Formula & Symmetry & System & Functional & Remark & Result \\
\hline
Hf5C2N3 & I4/mmm & - & GGA-PBEsol & - & D(E) averaged from about 0.2 eV below to about 0.2 eV above E$_{F}$ 0.234 states/eV per atom \\
LiMg2Ga & Fm-3m & (110) surface, 9.2 Å film & DFT-LDA & doubtful & D(E) averaged from about 0.2 eV below to about 0.2 eV above E$_{F}$ 0.306 states/eV per atom \\
PdNi & C2/m & (100) surface, 17.1 Å film & GGA-PBEsol & - & D(E) averaged from about 0.2 eV below to about 0.2 eV above E$_{F}$ 1.590 states/eV per atom; near-E$_{F}$ spin polarization -76.77 %; largest atomic spin magnetic moment 0.856 μ_B \\
trigonal Ta$_{2}$N (tantalum nitride) & P$\bar{3}$1m & - & r2SCAN meta-GGA & - & D(E) averaged from about 0.2 eV below to about 0.2 eV above E$_{F}$ 0.318 states/eV per atom \\
tetragonal intermetallic SrGa$_{4}$ & I4/mmm & - & rSCAN & - & D(E) averaged from about 0.2 eV below to about 0.2 eV above E$_{F}$ 0.185 states/eV per atom \\
rock-salt LuBi & - & - & revPBE+D3(BJ) & - & D(E) averaged from about 0.2 eV below to about 0.2 eV above E$_{F}$ 0.141 states/eV per atom \\
CaCo2As2 & I4/mmm & (100) surface, 4.0 Å film & WC & - & D(E) averaged from about 0.2 eV below to about 0.2 eV above E$_{F}$ 0.798 states/eV per atom; largest atomic spin magnetic moment 0.010 μ_B \\
Ta2B & Pbcn & (001) surface, 5.6 Å film & GGA-PBE & - & D(E) averaged from about 0.2 eV below to about 0.2 eV above E$_{F}$ 0.841 states/eV per atom \\
Pt$_{2}$GeSi & - & (100)-oriented film, about 7 Å thick (on the ordered crystal's own axes), with Zr for the outermost Ge & DFT-LDA & - & D(E) averaged from about 0.2 eV below to about 0.2 eV above E$_{F}$ 0.375 states/eV per atom \\
intermetallic Zn$_{2}$Al$_{3}$ & - & (010)-oriented film, about 14 Å thick ({110} on the underlying cubic axes), with In for the outermost Al & GGA-PBE & doubtful & D(E) averaged from about 0.2 eV below to about 0.2 eV above E$_{F}$ 0.386 states/eV per atom \\
cubic intermetallic AuLiGa & F$\bar{4}$3m & (1 1 0) surface plane, 10.6 Å film & RPBE+D3 & - & D(E) averaged from about 0.2 eV below to about 0.2 eV above E$_{F}$ 0.440 states/eV per atom \\
SrMgCuSb2 & P3m1 & (11-20) surface, 4.4 Å film & GGA-PBEsol & - & D(E) averaged from about 0.2 eV below to about 0.2 eV above E$_{F}$ 0.490 states/eV per atom \\
rock-salt TiN & - & (1 1 0) surface plane, 8.9 Å film & GGA-PBE & - & D(E) averaged from about 0.2 eV below to about 0.2 eV above E$_{F}$ 0.383 states/eV per atom \\
hexagonal intermetallic Mn$_{3}$Sn & P6$_{3}$/mmc & (0001) surface plane, 8.5 Å film & DFT-LDA & - & D(E) averaged from about 0.2 eV below to about 0.2 eV above E$_{F}$ 1.497 states/eV per atom; near-E$_{F}$ spin polarization 22.07 %; largest atomic spin magnetic moment 2.316 μ_B \\
rhombohedral intermetallic NiAgAl$_{2}$ & R3m & (11$\bar{2}$0) surface plane, 5.7 Å film & GGA-PBE & doubtful & D(E) averaged from about 0.2 eV below to about 0.2 eV above E$_{F}$ 0.633 states/eV per atom \\
orthorhombic HfMoSi (hafnium molybdenum silicide) & Pnma & (0 0 1) surface plane, 4.1 Å film & GGA-PBEsol & - & D(E) averaged from about 0.2 eV below to about 0.2 eV above E$_{F}$ 0.884 states/eV per atom \\
L10 CoPt & P4/mmm & (110) surface, 5.6 Å film & GGA-PBEsol & - & D(E) averaged from about 0.2 eV below to about 0.2 eV above E$_{F}$ 1.678 states/eV per atom; near-E$_{F}$ spin polarization -66.10 %; largest atomic spin magnetic moment 2.005 μ_B \\
L10 PdAu & - & (1 1 0) surface plane, 6.0 Å film & DFT-LDA & doubtful & D(E) averaged from about 0.2 eV below to about 0.2 eV above E$_{F}$ 1.052 states/eV per atom \\
tetragonal intermetallic TaCo$_{2}$Al & P4/mmm & (1 1 0) surface plane, 7.9 Å film & r2SCAN meta-GGA & - & D(E) averaged from about 0.2 eV below to about 0.2 eV above E$_{F}$ 0.948 states/eV per atom \\
trigonal Hf$_{4}$Al$_{2}$CN & P$\bar{3}$m1 & (11$\bar{2}$0) surface plane, 8.0 Å film & vdW-DF-C09 & - & D(E) averaged from about 0.2 eV below to about 0.2 eV above E$_{F}$ 0.605 states/eV per atom \\
AgSe (silver selenide) & - & (110)-oriented film, about 10 Å thick, with Br for the outermost Se & GGA-PBEsol & - & D(E) averaged from about 0.2 eV below to about 0.2 eV above E$_{F}$ 0.759 states/eV per atom \\
ThSi2 & I41/amd & (110) surface, 7.2 Å film & r²SCAN+SOC & - & D(E) averaged from about 0.2 eV below to about 0.2 eV above E$_{F}$ 0.477 states/eV per atom \\
W2MoSi6 & - & (001) film, about 10 Å thick ({100} on the underlying tetragonal axes), with Ta for the outermost W & DFT-LDA & - & D(E) averaged from about 0.2 eV below to about 0.2 eV above E$_{F}$ 0.455 states/eV per atom \\
tetragonal TaTiC$_{2}$ (tantalum titanium carbide) & P4/mmm & (1 1 0) surface plane, 8.8 Å film & GGA-PBE & - & D(E) averaged from about 0.2 eV below to about 0.2 eV above E$_{F}$ 0.244 states/eV per atom \\
hexagonal intermetallic AgIn & P$\bar{6}$m2 & (11$\bar{2}$0) surface plane, 4.8 Å film & GGA-PBEsol & doubtful & D(E) averaged from about 0.2 eV below to about 0.2 eV above E$_{F}$ 0.541 states/eV per atom \\
Pt2Mo-type VNi2 & Immm & (010) surface, 8.9 Å film & DFT-LDA & - & D(E) averaged from about 0.2 eV below to about 0.2 eV above E$_{F}$ 1.203 states/eV per atom \\
Mn3Ir & P63/mmc & (10-10) surface, 8.8 Å film & DFT-LDA & doubtful & D(E) averaged from about 0.2 eV below to about 0.2 eV above E$_{F}$ 0.978 states/eV per atom \\
cubic Co$_{2}$FeSi (cobalt iron silicide) & Fm$\bar{3}$m & (1 1 0) surface plane, 4.0 Å film & GGA-PBE & doubtful & D(E) averaged from about 0.2 eV below to about 0.2 eV above E$_{F}$ 0.814 states/eV per atom \\
epsilon-Ag$_{3}$Sn & - & (1 0 0) surface plane, 7.2 Å film & r2SCAN meta-GGA & - & D(E) averaged from about 0.2 eV below to about 0.2 eV above E$_{F}$ 0.283 states/eV per atom \\
L12 Fe$_{3}$Ni & - & (1 1 1) surface plane, 8.0 Å film & GGA-PBE & - & D(E) averaged from about 0.2 eV below to about 0.2 eV above E$_{F}$ 1.216 states/eV per atom; near-E$_{F}$ spin polarization -37.40 %; largest atomic spin magnetic moment 2.666 μ_B \\
rutile IrO$_{2}$ & - & (1 0 0) surface plane, 11.4 Å film & r²SCAN+D3(BJ) & - & D(E) averaged from about 0.2 eV below to about 0.2 eV above E$_{F}$ 0.719 states/eV per atom \\
L12 TiZn$_{3}$ & - & (1 1 1) surface plane, 6.7 Å film & GGA-PBEsol & - & D(E) averaged from about 0.2 eV below to about 0.2 eV above E$_{F}$ 0.901 states/eV per atom \\